DFT results

Calculations on TlCu4Se3 [P4/mmm] with r²SCAN yield a g(E$_F$) of 0.35 per eV per atom.

Calculations on CaLa$_2$Ni [Cmcm] with r²SCAN yield a g(E$_F$) of 0.80 per eV per atom.